Computed values

| compound | symmetry | system | theory | remark | result |
|---|---|---|---|---|---|
| monoclinic ZrO2 | P21/c | Hf on Zr's site next to Y on Zr's site, charge +1, spin 1, about C1 symmetry, nucleus: Hf with 7 O at 2.04 to 2.26 Å, part of the defect, 3.83 Å from the atom with the most spin | HSE06 hybrid DFT | the isotropic part lacks core polarization | principal component of A(¹⁷⁷Hf) with the smallest absolute value 0.00 MHz; ¹⁷⁷Hf HFC principal value A$_{ii}$ (second largest in magnitude) -0.05 MHz; principal component of A(¹⁷⁷Hf) with the largest absolute value 0.10 MHz |
| reaction (CH3)2NNH2* → N(CH3)2* + NH2* on Ir(111) precovered with 1.9 hfac per nm² | - | 1.61 nm² cell, hfac: hexafluoroacetylacetonate | harmonic transition-state theory on RPBE//rev-vdW-DF2 | any barrier to entering the layer is left out; may be too fast, as any rise to the separated fragments isn't counted | log10 of the reactive sticking coefficient at 300 °C, neglecting site blocking by the layer -4.9 |
| a single Sb adatom on Al(100) | - | - | r²SCAN+rVV10 | not checked against measurements | adsorption energy relative to the free atom (negative = bound) -3.700 eV |
| nickel | No. 225 | in tension along [111], other stresses relaxed | DFT (PBEsol) | past the first instability in PBEsol | total magnetic moment of the 1-atom cell at a tensile strain of 15% 0.64 μ_B; total magnetic moment of the 1-atom cell at a tensile strain of 17.5% 0.64 μ_B; total magnetic moment of the 1-atom cell at a tensile strain of 20% 0.64 μ_B; total magnetic moment of the 1-atom cell at a tensile strain of 22.5% 0.64 μ_B; total magnetic moment of the 1-atom cell at a tensile strain of 25% 0.65 μ_B; total magnetic moment of the 1-atom cell at a tensile strain of 27.5% 0.65 μ_B |
| CHCHCH adsorbed on the Rh(100) surface | - | - | optB88-vdW//rev-vdW-DF2 | the same calculation in rev-vdW-DF2 missed its lab check | formation energy ΔE$_f$ with respect to gaseous CH$_4$ and H$_2$ 2.23 eV |
| the transition state of the gas-phase protolysis ReCl5 + (CH3)3CNH2 → Re((CH3)3CNH)Cl4 + HCl | - | triplet path | ωB97X-V | - | forming H–Cl bond length 1.42 angstrom; forming-bond H-Cl Mayer BO 0.68 |
| β-ZrF4(100) with one added ZrF4 unit | - | added Zr atom (originally bonded to 6 F) carrying 3 tfac (the surface has 3 F fewer; tfac = trifluoroacetylacetonate), 1.54 nm² cell | r²SCAN+rVV10 | crowded by its periodic images | atomic charge of Zr from Bader analysis 2.82 e; net Bader charge of all ligands -1.85 e; outward shift of the Zr atom 0.40 angstrom; bond length from the Zr atom to its nearest bonded surface atom 2.11 angstrom; no. of Zr-surface bonds left 3 |
| monoclinic hafnium oxide | - | Al dopant on a Hf site next to an Al dopant on a Hf site, net spin 1 μB at charge -1 and 0 μB at charge -2, in a metastable form at charge -2 | HISS | one charge is never the lowest (negative U); this method missed its lab check | E(2-/1-) - E$_{VBM}$ 1.83 eV; E$_{CBM}$ - E(2-/1-) 4.75 eV |
| germanium | - | Ti at an interstitial site, at the measured lattice, charge +1, spin 3/2, about Td symmetry, nucleus: Ge with 4 Ge at 2.43 to 2.45 Å, 5.0 Å from the atom with the most spin, mean of 4 alike | r²SCAN on HSE06 geometries | the isotropic part lacks core polarization | ⁷³Ge Fermi contact hyperfine interaction -6.95 MHz; ⁷³Ge axial hyperfine parameter b (defined by A∥ = a + 2b) 0.03 MHz |
| boron phosphide | No. 216 | (100) cleavage, cut between atomic planes 1.13 Å apart, with P outermost on one side and B on the other | r2SCAN meta-GGA | may depend on the slab's thickness | unrelaxed W$_{sep}$ at large separation 7.799 J m⁻² |
| silicon | - | Br at a substitutional site, charge +2, 1 unpaired electron, no free-carrier scattering | r²SCAN + T-matrix and Boltzmann transport | this method missed its lab check on dopants that give free carriers; leaves out scattering by the defect's spin or reorientation; rough, as an atom is too loosely held to be harmonic | defect concentration for a 10% reduction in lattice thermal conductivity at 300 K 1.7e+18 cm^-3; defect concentration for a 50% reduction in lattice thermal conductivity at 300 K 3.7e+19 cm^-3 |
| clean RuO$_2$(110) surface | - | ordered monolayer of the amine C6H7N (R-NH2 → RNH2*, R = phenyl), 5.1 molecules per nm², 2 per cell | r²SCAN+rVV10 on rev-vdW-DF2 geometries | not checked against measurements; r2SCAN+rVV10's magnetism here may be an artefact | substrate work function before coating 5.61 eV |
| amorphous InGaZnO4 with 6.9 OH per nm² | - | band of the bend of OH bonded to Ga and In (the highest in wavenumber of 5 such; one mode per cell) at the reacting site after the step O-SiH2(NEt2)* + H2O → O-SiH2(OH)* + HNEt2 (earlier: SiH2(NEt2)2 binds at O-H and loses NEt2 as HNEt2), 1.2 nm² cell | DFT (PBEsol) | not checked against measurements; one small patch, and a learned potential made the glass; the product may have lower forms | surface-normal component of the infrared intensity per cell 4.6 km/mol |
| wurtzite ZnS doped with 25% Mg on the cation sites | - | stress-free, one quasi-random Zn36Mg12S48 cell | HSE06 hybrid DFT | not checked against measurements | a-axis lattice parameter 3.882 angstrom; c-axis lattice parameter 6.327 angstrom |
| Ni(tmeda)Cl2 adsorbed on Ni/Si-terminated NiSi(111) precovered with 3.9 I per nm² | - | 1.54 nm² cell, tmeda: tetramethylethylenediamine | rev-vdW-DF2 | this method missed its lab check on clean surfaces; it may split as it lands; it binds differently on the clean surface | E$_{ads}$ − E$_{ads}$(clean surface), positive if weaker 0.64 eV |
| amorphous indium gallium oxide with an atomic In:Ga ratio of 1:5 | - | H atom (of a hydroxyl; nearest O at 0.992 and 1.77 Å; its O has Ga at 1.91 Å (which has 4 O), Ga at 1.95 Å (5 O)) at interstitial H (charge +1; as a hydroxyl; nearest metals Ga at 2.3 Å, Ga at 2.5 Å, Ga at 2.6 Å, Ga at 2.7 Å and Ga at 2.9 Å) | HSE06 on r²SCAN geometries | such values missed their lab check, which had only other elements; a learned potential made the glass | C_Q (e²qQ/h) of ²H 0.213 MHz; η$_Q$ 0.08 |
| gaseous In(tBu)3 | - | name: tris(tert-butyl)indium | G0W0@ωB97X-D3(BJ)//ωB97X-D3(BJ) | not checked against measurements | ionization energy of occupied level 2, counted from the highest, degenerate levels grouped 11.0 eV; ionization energy of occupied level 3, counted from the highest, degenerate levels grouped 11.4 eV; ionization energy of occupied level 4, counted from the highest, degenerate levels grouped 11.6 eV; ionization energy of occupied level 5, counted from the highest, degenerate levels grouped 13.0 eV; ionization energy of occupied level 6, counted from the highest, degenerate levels grouped 13.4 eV; ionization energy of occupied level 7, counted from the highest, degenerate levels grouped 13.6 eV |
| rhombohedral LaAlO3 | R-3c | Pb on Al's site | r²SCAN with HSE06 band edges | this method missed its lab check | most positive stable charge state 1 e; lower end of the stable charge-state range -1 e |
| vanadium trialuminide | No. 139 | D022 structure, in shear on (001) along [110], other stresses relaxed | r2SCAN meta-GGA | run without spin, though a magnetic state lies lower at the highest stress; past the first instability in r2SCAN | ρv² of the slowest elastic wave under 21% shear strain 16.3 GPa |
| adsorbed P monomer on the clean (001) surface of beta-Mo$_2$N | - | - | rev-vdW-DF2 | - | shortest distance to an N atom at the transition state of the lowest-barrier hop 2.15 angstrom; elevation above the unadsorbed surface's outermost atom at the activated state of the easiest hop 1.53 angstrom; q$_{Bader}$ at the saddle point of the easiest hop -0.27 e; absolute Hirshfeld spin moment of the adatom at the saddle point of the easiest hop 0.00 μ_B |
| bare InAs(110) | - | band of the In-Cl stretch of Cl bonded to In (one mode per cell) at the reacting site after the step HfCl4 → HfCl3* + Cl*, 1.6 nm² cell | r²SCAN+rVV10 | not checked against measurements; noisy force constants; the product may have lower forms | surface-normal component of the infrared intensity per cell 6.3 km/mol |
| gaseous Sn(CH3)3I | - | - | ωB97X-D3(BJ) | - | dipole moment 3.16 D |
| TiN(111):O (full layer at next-N sites) with H on 1 in 3 O | - | band of the antisymmetric Ti-O stretch of O bonded to Mo and three Ti (one mode per cell) at the reacting site after the step O-H* + MoO2Cl2 → O-MoO2Cl* + HCl, 0.9 nm² cell | DFT (PBEsol) | such values missed their lab check in r2SCAN+rVV10; an idealized termination; the product may have lower forms | ν̃_harm 383 cm^-1 |
| Mg,Ta co-doped antipolar orthorhombic Pbca HfO$_2$ with 3.12% Mg and 6.25% Ta on the cation sites | - | stress-free, one quasi-random Hf29Ta2MgO64 cell | HSE06 on r²SCAN+rVV10 geometries | not checked against measurements | computed bandgap (counting any defect levels) 5.35 eV |
| intermediate complex in the ligand exchange MoH(O)$_2$Cl + AlH$_3$ → MoH$_2$(O)$_2$ + AlH$_2$Cl in the gas phase | - | singlet, whose only reacting bonds are the old Mo-Cl and the new Mo-H | ωB97M-V//ωB97X-D3(BJ) | not checked against measurements | enthalpy change from the free reactants at 298 K -175.8 kJ mol⁻¹ |
| clean rutile TiO$_2$(110) slab | - | ordered monolayer of the amine C10H6F17N (R-NH2 → RNH2*, R = 1H,1H,2H,2H-perfluorodecyl) | BEEF-vdW on rev-vdW-DF2 geometries | not checked against measurements; sensitive to the slab's thickness; a small difference, which magnifies errors | differential reaction energy per molecule from 2.09 to 2.61 molecules/nm² (negative = favorable) -2.1 eV; differential reaction energy per molecule from 2.61 to 3.49 molecules/nm² (negative = favorable) -1.0 eV |
| CH$_2$CCHC/HfSi(210) (Si termination, lattice parameters b < c < a) | - | - | rev-vdW-DF2 | this method missed its lab check | formation energy ΔE$_f$ with respect to gaseous CH$_4$ and H$_2$ 4.22 eV |
| β-Si3N4(0001) with 6.0 OH and 6.0 NH per nm² | - | band of the Si-O stretch of OH bonded to Si (one mode per cell) at the reacting site after the step O-H* + SiMe3(NMe2) → O-SiMe3* + HNMe2, 1.5 nm² cell | rev-vdW-DF2 | such values missed their lab check in r2SCAN+rVV10; the product may have lower forms | ν̃_harm 888 cm^-1 |
| transition state of the gas-phase ligand exchange MoH2(EtCp)2 + AlH3 → MoH3(EtCp) + AlH2(EtCp) | - | triplet path | ωB97X-D3(BJ) | - | r_Mo–C (breaking bond) 2.25 angstrom; breaking-bond Mo-C MBO 1.06; r_Al–H (breaking bond) 1.75 angstrom; breaking-bond Al-H MBO 0.42; forming Mo–H bond length 1.78 angstrom; forming-bond Mo-H Mayer BO 0.53 |
| the reaction Ru(chd)* → Ru* + chd* on Al/Ru-terminated RuAl(110) | - | chd: 1,3-cyclohexadiene | r²SCAN+rVV10//rev-vdW-DF2 | this method puts whole depositions too far uphill; the slab's lower magnetic state isn't used | ΔE$_{rxn}$ (species adsorbed separately) 0.31 eV |
| gaseous Ta(CH2Ph)Cl4 | - | name: (benzyl)tetrachlorotantalum | binary-encounter-Bethe (BEB) theory on G0W0 levels//ωB97X-D3(BJ) | not checked against measurements | k$_{iz}$ (Maxwellian, T$_e$ = 2 eV) 9.1e-16 m³/s; k$_{iz}$ (Maxwellian, T$_e$ = 3 eV) 7.6e-15 m³/s; k$_{iz}$ (Maxwellian, T$_e$ = 5 eV) 5e-14 m³/s; k$_{iz}$ (Maxwellian, T$_e$ = 10 eV) 2.5e-13 m³/s |
| conversion of adsorbed Hf(NH$_3$)I$_2$ to adsorbed Hf(NH$_2$)(HI)I on the Hf/N-terminated HfN(100) surface | - | - | RPBE//rev-vdW-DF2 | this method puts whole depositions too far uphill | ΔE$_{rxn}$ (species adsorbed separately) 1.37 eV |